According to PBEsol, Cr3P3Ta2Ti in Amm2 has a compression modulus of 251 GPa.

At the HSE06 level, Pt2Si4TiW in P4/mmm shows a D(E) averaged from about 0.4 eV below to about 0.4 eV above EF of 0.366 states/eV per atom.

According to PBEsol+D3, substitutional P on the Te site (next to 4 Cd) in Cd3HgSeTe3 in P3m1 (1/12 substitution) has a computed E_gap (HOMO-LUMO) of 0.000 eV.

At the PBEsol level, a neutral Si-on-Te antisite in Na2SiTeO6 in R3 (40-atom cell) shows a total spin magnetic moment of the cell of 2 μB and a max. atomic spin moment ms of 0.441 μB.